Simulation summary

N dopant at the O site of amorphous In-Ga-O with cation ratio In:Ga = 1:2, O site originally coordinated by two Ga at 1.81 and 1.86 Å and one In at 2.06 Å | r²SCAN (remark: a learned potential made the glass; not checked against measurements, and a related check on crystals missed; a single hole may be bound too weakly; one site in one model) | effective correlation energy U 0.69 eV
N dopant at the O site of amorphous In-Ga-O with cation ratio In:Ga = 3:1, where the host O had one 1.85 Å bond to Ga and three bonds to In of 2.17, 2.31 and 2.32 Å | DD-PBE0 (remark: a learned potential made the glass; not checked against measurements, and a related check on crystals missed; a single hole may be bound too weakly; one site in one model; includes a lasting rearrangement of the glass) | effective correlation energy U -0.21 eV
low-density amorphous InGaZnO4 (4.75 g/cm³) containing one interstitial O2 molecule, at a void-edge site hosting molecular O2 (S = 1) at q = 0, one O coordinated to Zn at 2.45 Å and the other to no metal | DD-PBE0 (remark: a learned potential made the glass; not checked against measurements, and a related check on crystals missed; one site in one model; includes a lasting rearrangement of the glass) | effective correlation energy U 0.67 eV
interstitial O near the a-HfO2/a-In3GaZn2O8 interface, 1.8 Å into the amorphous In3GaZn2O8 from interface 1, bonded to 1 Hf + 1 In + 1 O at charge +2, bonded to 2 Hf + 1 Zn at charge -2 | r²SCAN (remark: one site in one model; its depth differs with its charge; the same calculation in HSE06 missed its lab check) | effective correlation energy U (charge 0) 1.30 eV | effective correlation energy U (charge -1) -0.37 eV
model 2 of the SiO2/Si(110) interface, Si dangling bond (backed by three Si, a centre of the Pb family) near the interface, distance from interface 2 into the Si: 2.2 Å | HSE06 (remark: one site in one model; this method failed its lab check) | effective correlation energy U (charge 0) 0.61 eV
interstitial O near the a-Al2O3/a-InGaZnO4 interface, 3.9 Å into the amorphous InGaZnO4 from interface 1, bonded to 1 Ga + 2 O at charge +2, bonded to 1 Ga + 2 In at charge -2 | HSE06 (remark: one site in one model; this method missed its lab check) | effective correlation energy U (charge -1) -0.06 eV
Ga vacancy (V_Ga) near the heterojunction of pseudomorphic Al0.5Ga0.5N with GaN(0001), 6.0 Å into the Al0.5Ga0.5N from interface 2, the N-face (000-1) of GaN against Al0.5Ga0.5N, site bonded to 4 N | TASK (remark: one site in one model; the defect moves or rebonds away from this site; includes a wider rearrangement of the stack; not converged with the cell's size; the same calculation in HSE06 missed its lab check) | effective correlation energy U (charge +3) 0.99 eV
Si_C near the interface of SiO2 with the polar (0001) and (000-1) faces of 4H-SiC, SiO2 on silicon-face (0001) 4H-SiC, site in the SiC 1.1 Å away from interface 1, with 4 nearest-neighbour Si | HISS (remark: one site in one model; the same calculation in HSE06 missed its lab check) | effective correlation energy U (charge +1) 0.20 eV